Task: estimate the PET-OMat-S (machine-learned potential) result for a Ga dopant on a Zn site in ordered Mg0.75Zn0.25O in No. 65 (1 of 4 replaced).
Answer: ΔE_sub 1.5 eV

Q: What does DFT (PBEsol) give for ordered Al0.25In0.75Sb in No. 221?
A: The computed E_gap is 0.0 eV.

Q: What does HSE06@PBE give for Zn4Te2SeS in No. 111?
A: The computed E_gap is 1.9 eV.

Task: estimate the DFT (PBEsol) result for the (11-20) surface of CoZnOS in P3m1 (6.9 Å film).
Answer: electron affinity χ 5.1 eV

Task: estimate the DFT (PBE) result for the (001) surface of rock-salt NbC in Fm-3m (13.5 Å film).
Answer: DOS within ~0.2 eV of EF 0.344 states/eV per atom

Q: What does MACE-MPA-0 (machine-learned potential) give for NbCoPb in No. 216?
A: The volume per atom is 19 A^3/atom.

Task: estimate the revPBE result for a neutral Ti vacancy (site 1 of 2) in Ti2W3CN4 in P3m1 (40-atom cell, from the pure elements) (remark: doubtful: it includes the strain energy of another functional's geometry).
Answer: formation energy 2.1 eV

Task: estimate the DFT (PBE) result for a neutral Se-on-Mo antisite in WMoSe4 in P-6m2 (under -1.2% of biaxial strain in the (0001) plane, 24-atom cell).
Answer: computed occupied-unoccupied gap 0.000 eV

Q: What does r2SCAN+rVV10 give for a (100) slab of layered perovskite KLaTiO4 (9.5 Å thin film)?
A: The γ_surf is 1.1 J/m2.

Q: What does DFT (r2SCAN) give for Zr3C in No. 182?
A: The formation energy from the elements is -0.5 eV/atom.

Task: estimate the DFT (PBE) result for In2CS in No. 160.
Answer: formation energy from the elements 0.2 eV/atom

Task: estimate the PW91 result for RuMo2IrSi8 in No. 65 (remark: doubtful: it includes the strain energy of another functional's geometry).
Answer: RuMo3Si8–RuIr3Si8 mixing energy (Cmmm endmembers as reference) 27.99 meV atom⁻¹

Q: What does DFT (PBEsol) give for a (0001) slab of K3P in No. 194 (9.7 Å thin film) (remark: doubtful: it includes the strain energy of another functional's geometry)?
A: The γ_surf is 0.2 J/m2.

Q: What does DFT (r2SCAN) give for the (110) surface of chalcopyrite AgGaSe2 in I-42d (6.3 Å film)?
A: The electron affinity χ is 4.4 eV.

Q: What does DFT-LDA give for the neutral Ti vacancy (site 1 of 2) in WTi2VO8 in No. 35 (calculated in a cell of 24 atoms)?
A: The DOS within ~0.4 eV of EF is 0.240 states/eV per atom, the spin polarisation in the vicinity of the Fermi level is 54.57 %, the total spin moment ms of the cell is 1.857 μB and the maximum local spin moment is 1.289 μB.

Task: estimate the DFT (PBE) result for RbNaMg2F6 in No. 123.
Answer: volume per atom 13 A^3/atom